Calculated properties

With r²SCAN+rVV10, we obtain for the reaction Ru(tmm)(CO)3 → Ru(tmm)(CO)2* + CO (Ru(tmm)(CO)3 = tricarbonyl(trimethylenemethane)ruthenium) on amorphous Si3N4 with surface densities of 4.3 NH2 and 4.3 NH per nm² (1.16 nm² cell) (remark: one patch of a glass that a learned potential made; the slab has a lower form) an atoms-in-molecules (AIM) charge of the reacting N atom at the transition state of -1.52 e, an atoms-in-molecules (AIM) charge of the reacting Ru atom at the transition state of 0.88 e and an atoms-in-molecules (AIM) charge of the reacting C atom at the transition state of 1.07 e.